Calculated properties

Formula	Symmetry	System	Method	Remark	Lattice thermal conductivity at 200 K [W/(m K)]	Lattice thermal conductivity at 400 K [W/(m K)]	Lattice thermal conductivity at 600 K [W/(m K)]
cubic diamond (carbon)	-	magnesium in an interstitial position (Mgᵢ), charge -2, no free-carrier scattering, 1e20 defects/cm³	HSE06 (partly with r2SCAN force constants) + T-matrix and Boltzmann transport	the same calculation in r2SCAN missed its lab check on dopants that give free carriers; from a small supercell, whose images affect the defect strongly	985	391	329
aluminum nitride	-	cobalt in an interstitial position (Coᵢ), charge -1, no free-carrier scattering, 1e20 defects/cm³, averaged over directions	r2SCAN + T-matrix and Boltzmann transport	this method missed its lab check on dopants that give free carriers; the defect's scattering is probably a little low	199	107	76.9
diamond-cubic Ge	Fd-3m	Te on Ge's site, neutral, 1e20 defects/cm³	HSE06 (partly with r2SCAN force constants) + T-matrix and Boltzmann transport	the same calculation in r2SCAN missed its lab check; from a small supercell, whose images affect the defect strongly; the force constants are rough	54.7	31.3	22.1
zinc telluride	-	substitutional hydrogen on the tellurium site (HTe), charge +1, H relaxed off the site, like an interstitial beside a vacancy, no free-carrier scattering, 1e20 defects/cm³	r2SCAN + T-matrix and Boltzmann transport	this method missed its lab check on dopants that give free carriers; the defect's scattering is probably a little low	9.21	5.98	4.44
4H-silicon carbide	-	substitutional iron on the silicon site (FeSi), 4H polytype, hexagonal (h) Si site, charge +2, 2 unpaired electrons, no free-carrier scattering, 1e20 defects/cm³, averaged over directions	PBEsol (partly with r2SCAN force constants) + T-matrix and Boltzmann transport	the same calculation in r2SCAN missed its lab check on dopants that give free carriers; the defect's scattering is probably a little low; leaves out scattering by the defect's spin or reorientation; from a small supercell, whose images affect the defect strongly; sensitive to a small gap between the defect's levels	391	157	104
indium gallium zinc oxide	R3m	substitutional strontium on the indium site (SrIn), ordered model, charge -1, no free-carrier scattering, 1e20 defects/cm³, averaged over directions	r2SCAN + T-matrix and Boltzmann transport	this method missed its lab check on dopants that give free carriers; the defect's scattering is probably a little low; the real, disordered material conducts heat much less well	37.9	16.0	10.1